Calculated properties

Within DFT-PBEsol, a (10$\bar{1}$0)-oriented surface of hexagonal close-packed Ag (9.9-Å-thick slab) is found to have a calculated band gap of 0.00 eV. As measured, bulk Ag (Fm-3m) has a band gap of 0 eV (a metal, no gap).

A two-dimensional (2D) nanosheet of In$_2$AsBi (space group #99) (number of layers: 1) was studied in rev-vdW-DF2, where its cleavage energy E$_{cl}$ equals 0.67 J m⁻².

A two-dimensional (2D) nanosheet of HfSeTe (with +2.4% equibiaxial strain applied in the sheet plane) was studied in DFT-PBE, where its a-axis lattice constant equals 3.946 angstrom, its lattice parameter b equals 6.855 angstrom and its thickness d from the bottommost to the topmost atom equals 3.606 angstrom.

Within PBE+D3(BJ), NiPS$_3$ (space group #12) (remark: not the ground state) is found to have a mean atomic volume of 17.8 Å³/atom.

A (0 1 0)-oriented surface of AlB$_3$N$_2$P$_2$ (space group #8) (6.1-Å-thick slab) was studied in PBE+D3, where its ionization potential equals 4.99 eV.

Within DFT-PBEsol, B$_3$C$_6$P$_2$N (space group #1) is found to have an average electronic part of the relative permittivity of 7.570.

A substitutional As impurity at the Te site (As$_{Te}$) in Mg$_2$SeTe (space group #31) (1-in-8 replacement) was studied in DFT (r2SCAN), where its calculated largest gap near E$_F$ equals 1.879 eV and its calculated energy gap between occupied and unoccupied states equals 0.391 eV.

A substitutional Se impurity at the Sb site (Se$_{Sb}$) (site 2 of 3) in InGa$_5$As$_3$Sb$_3$ (space group #156) (1-in-9 replacement) was studied in DFT (LDA), where its a-axis lattice constant equals 4.155 angstrom, its lattice constant c equals 20.58 angstrom, its average distance from the impurity site to the 4 nearest atoms equals 2.547 angstrom and its ΔV$_{atom}$/V$_{atom}$ equals -0.473 %.